First-principles data

| compound | case | method | remark | rise of the departing fragment (at 41.8 fs) [Å] | rise of the departing fragment (at 91.3 fs) [Å] | rise of the departing fragment (at 154.3 fs) [Å] | rise of the departing fragment (at 235.3 fs) [Å] | rise of the departing fragment (at 329.8 fs) [Å] | rise of the departing fragment (at 424.3 fs) [Å] |
|---|---|---|---|---|---|---|---|---|---|
| HBr-dosed clean amorphous HfO2, 7.5 HBr/nm² | recoil ejection of HfBr3 from the surface, E_recoil = 3.584 eV applied to HfBr3 as a whole along the outward surface normal, 2 Hf-Br and 1 Hf-O surface bonds, Hf 1.29 Å below the topmost atom, 1.19 nm² cell, 0 K, single trajectory, desorbing fragment = kicked atoms and any ligands dragged along, minus those lost | r2SCAN molecular dynamics | may be off, as the trajectory didn't conserve energy well; a learned potential made the glass | 0.51 | 1.01 | 1.50 | 2.00 | 2.50 | 3.00 |